First-principles data

Compound, Case, Functional, Remark, "log10 of the net rate per site in s⁻¹ at 150 °C, ignoring competing reactions", "log10 of the net rate per site in s⁻¹ at 250 °C, ignoring competing reactions", "log10 of the net rate per site in s⁻¹ at 350 °C, ignoring competing reactions", "log10 of the net rate per site in s⁻¹ at 450 °C, ignoring competing reactions"
non-crystalline HfO₂ with 6.7 surface OH groups per square nanometer, "reaction OH* + PhPO3H2 → C6H6O3P* + H2O (PhPO3H2 = phenylphosphonic acid), surface cell area 1.19 nm², p = 10 Pa", transition-state theory on ωB97M-V//r2SCAN+rVV10, r2SCAN+rVV10 missed its lab check on sticking probabilities; no saddle was found; one patch of a glass that a learned potential made; other bonds change too; with estimated vibrations, 4.3, 4.1, 2.6, 2.4